Simulation summary

Formula & Symmetry & System & Method & Result & measured \\
\hline
Hf$_{3}$Ni$_{3}$Sb$_{4}$ & I$\bar{4}$3d & - & r²SCAN+rVV10 & modulus of elasticity in shear 75 GPa; Young modulus 190 GPa & - \\
AgAlGeSe4 & I-4 & - & DFT (r2SCAN) & magnetic moment 0.0 μB per atom & - \\
BaV$_{10}$O$_{17}$ & C2/c & - & r²SCAN+U, Reuss's bound at 300 K & r2SCAN+U Reuss bulk modulus B$_{R}$ at 300 K 169.3 GPa & - \\
ordered ZnGe$_{0.5}$Si$_{0.5}$P$_{2}$ & I$\bar{4}$ & - & DFT (r2SCAN) & computed direct gap E$_{g}$^dir 1.66 eV & - \\
Sr$_{2}$CdBr$_{6}$ & P$\bar{3}$ & - & r²SCAN+rVV10 & modulus of elasticity in shear 14 GPa; Young modulus 37 GPa & - \\
CaMnPF & P4/nmm & - & DFT (r2SCAN) & largest site-resolved magnetic moment 3.61 μB; magnetisation μ$_{0M}$ 0.00 T; energetic preference for ferromagnetism over the lowest-lying alternative ordering -544 meV per magnetic atom & - \\
Cd$_{3}$Br$_{2}$ & Fddd & - & r²SCAN+D4 & formation energy from the elements -0.5 eV atom⁻¹ & - \\
potassium tetrasilicate & P$\bar{1}$ & - & DFT (r2SCAN) & modulus of elasticity in shear 19 GPa; Young modulus 44 GPa & K2Si4O9 (amorphous): shear modulus = 19.35 GPa, Young's modulus = 48 GPa \\
zircon scandium orthovanadate & - & temperature: 300, mass of: Sc, mass: 209.0 & Boltzmann equation in r²SCAN, with Sc's mass set to 209 & directionally averaged κ$_{L}$ at 300 K from the r2SCAN phonon BTE with one element's mass altered 2.69 W/mK; phonon thermal conductivity κ$_{ph}$ in the highest-κ direction at 300 K, from the Boltzmann equation with r2SCAN and a modified mass for one element 2.89 W/mK; minimum over directions of the lattice thermal conductivity κ$_{l}$ at 300 K from r2SCAN Boltzmann transport with mass substitution on one element 2.59 W/mK; ratio of maximum to minimum directional lattice thermal conductivity at 300 K from the Boltzmann transport equation with r2SCAN and an altered atomic mass for one element 1.11; direction-averaged κ$_{L}$ at 300 K without isotope scattering (r2SCAN phonon BTE, modified atomic mass for one element) 2.69 W/mK; average phonon linewidth-to-frequency ratio at 300 K from the r2SCAN Boltzmann transport equation with the mass of one element modified 4.18 % & - \\
Heusler Cu$_{2}$TiAl & - & - & DFT (r2SCAN) & computed E$_{gap}$ 0.0 eV & - \\
GdYCo4B4 & P4/mmm & - & r²SCAN+DMFT at 600 K with a fixed double counting & relative resistivity variation (assumed scattering rate 1/τ → 0.1/τ) 88 % & - \\
ordered MgSn$_{0.5}$Si$_{0.5}$P$_{2}$ & I$\bar{4}$ & - & r²SCAN+rVV10 & formation energy from the elements -0.5 eV atom⁻¹ & - \\